crystal  symmetry  method  result
tetragonal Mn3Ga2Cr12Se24  I-4m2, No. 119  r²SCAN  nearest neighbours (Ga–Se) 2.42 Å; nearest neighbours (Cr–Se) 2.48 Å; nearest neighbours (Mn–Se) 2.49 Å
orthorhombic CuRhSnS4  Imma, No. 74  r2SCAN shifted to the HSE06 gap  refractive index at long wavelengths 3.21; electronic permittivity 10.3; refractive index at 589 nm 4.12; birefringence at long wavelengths 0.035; birefringence at 589 nm 0.187; onset of direct absorption at 1 per μm 1.82 eV
rhombohedral BaBi2O4  R-3m, No. 166  r2SCAN+rVV10  formation energy -1.78 eV/atom
tetragonal Hf3Pt12Zn  P4/mmm, No. 123  r²SCAN  plasma frequency 2.83 eV; rms Fermi velocity 3.44 ×10⁵ m/s; resistivity times mean free path 24.5 ×10⁻¹⁶ Ω m²; lowest plasma frequency 2.13 eV; highest plasma frequency 3.13 eV; resistivity times mean free path along best axis 20.2 ×10⁻¹⁶ Ω m²
monoclinic C16H18O4  P2_1/c, No. 14  HSE06  computed least direct gap 4.39 eV; computed band gap with spin-orbit coupling 4.39 eV
AlNbO4  Pbcn  r2SCAN+SOC  r2SCAN gap with the coupling 3.20 eV
trigonal KAgTcBr6  P-31c, No. 163  r2SCAN+rVV10  electrons per atom (filled shells, K 3p) 6.0; band centre from the valence band top (filled shells, K 3p) -12.68 eV; electrons per atom (filled shells, Ag 4d) 9.9; band centre from the valence band top (filled shells, Ag 4d) -1.87 eV; electrons per atom (filled shells, Tc 4d) 5.3; band centre from the valence band top (filled shells, Tc 4d) -3.17 eV
MnFe2Ge3  Cmmm  r²SCAN  mean Bader charge (Mn) 0.37 e; mean Bader charge (Fe) 0.10 e; mean Bader charge (Ge) -0.19 e
tetragonal YMn2Al2C  P4/mmm, No. 123  r²SCAN  interband ε2 (3 eV) 14; interband ε2 (5 eV) 7.9
hexagonal Zr5Ge3Si  P6_3/mcm, No. 193  r²SCAN  permittivity at 633 nm (ε1) 6.1; permittivity at 633 nm (ε2) 23
tetragonal MnFeRh6  P4/mmm, No. 123  r²SCAN  width of hyperbolic range 0.00 eV; mean interband ε2 from 800 to 2500 nm 85
Ti4CN  P21/c  r²SCAN  interband ε2 (0.5 eV) 27; interband ε2 (0.75 eV) 23; interband ε2 (1 eV) 21; interband ε2 (1.25 eV) 22; interband ε2 (1.5 eV) 19; interband ε2 (2 eV) 17
Sc2Ga3  Fdd2  r²SCAN  elastic constant (C44) 58.8 GPa; elastic constant (C55) 59.8 GPa; elastic constant (C66) 41.4 GPa
hexagonal CuAs  P6_3/mmc, No. 194  r²SCAN  permittivity at 633 nm (ε1) -23; permittivity at 633 nm (ε2) 16
orthorhombic Sr2PO3N  Pnma, No. 62  r²SCAN  field gradient Vzz (P) -5.25 ×10²¹ V/m²; field gradient's asymmetry (P) 0.13; field gradient Vzz (N) 2.60 ×10²¹ V/m²; field gradient's asymmetry (N) 0.25; quadrupole coupling size (N) 1.29 MHz; highest NQR line (N) 1.05 MHz
monoclinic La4Bi2AsSe  P2/m, No. 10  r2SCAN+rVV10  colour CIELAB (L*) 65; colour CIELAB (a*) -2; colour CIELAB (b*) -3; colour CIELAB (C*) 4